According to r²SCAN, Ge on the In site (Ge_In) in La2InBi5 (Cmmm, no. 65) (1 in 4) has a mean density of states in a window of roughly ±0.4 eV centred on EF of 0.552 states/eV per atom.
At the PBEsol level, a neutral vacancy on the Ni sublattice (V_Ni) in L21 ScNi2Ga (32-atom cell) shows a mean density of states in a window of roughly ±0.4 eV centred on EF of 0.646 states/eV per atom.
At the TM level, Hf2Ir2CoNiAlGa (I212121) shows a mean density of states in a window of roughly ±0.4 eV centred on EF of 0.448 states/eV per atom, a spin polarization near the Fermi level of 26.97 % and a largest single-site spin moment (m_max) of 1.205 μB.
At the vdW-DF3-opt1 level, a neutral V vacancy (site 2 of 2) in V4AuCuC2 (P-6m2) (32-atom cell) shows a mean density of states in a window of roughly ±0.4 eV centred on EF of 0.755 states/eV per atom.
According to HLE17, CaCo3B2 (P6/mmm, no. 191) has a mean density of states in a window of roughly ±0.4 eV centred on EF of 0.417 states/eV per atom.
According to r2SCAN+D3(BJ)-ATM, Au4Ag7Sb (C2/m, no. 12) has a mean density of states in a window of roughly ±0.4 eV centred on EF of 0.245 states/eV per atom.
At the PBEsol level, a neutral O interstitial (O_i) in Ca6NbO8 (Fm-3m, no. 225) (30-atom cell) shows a mean density of states in a window of roughly ±0.4 eV centred on EF of 0.002 states/eV per atom.
At the HSE12s level, Ba2AgAuSb2 (P-6m2, no. 187) shows a mean density of states in a window of roughly ±0.4 eV centred on EF of 0.051 states/eV per atom.